Within transition-state theory on r2SCAN+rVV10, an isolated Al adatom at an Zn-alloyed B-type step edge on Al(111) (Zn in alternate edge sites) (remark: this method missed its lab check on barriers; the adatom is metastable, as it's lower once it enters or rearranges the surface; the added element's arrangement is assumed) is found to have a rate constant k(25 °C) per path for hops along the step's lower edge of 560000 s⁻¹, a rate constant k(100 °C) per path for hops along the step's lower edge of 1.3e+07 s⁻¹, a rate constant k(250 °C) per path for hops along the step's lower edge of 4.7e+08 s⁻¹ and a rate constant k(400 °C) per path for hops along the step's lower edge of 3.5e+09 s⁻¹.
a single Fe adatom at a B step (with a triangular microfacet) of Ti(0001) was studied in transition-state theory on RPBE with PBEsol's prefactor (remark: the same calculation in r2SCAN+rVV10 missed its lab check on barriers; the adatom is metastable, as it's lower once it enters or rearranges the surface; functionals disagree on its spin; the prefactor is assumed, and may be tenfold off; only a scale, as the barrier is under 3 kT), where its rate constant k(400 °C) per path for hops along the step's lower edge equals 1.6e+11 s⁻¹.
a single Mg adatom at a B step (with a triangular microfacet) of Mg(0001) was studied in transition-state theory on RPBE with r2SCAN+rVV10's prefactor (remark: the same calculation in r2SCAN+rVV10 missed its lab check on barriers; only a scale, as the barrier is under 3 kT), where its rate constant k(400 °C) per path for hops along the step's lower edge equals 2e+11 s⁻¹.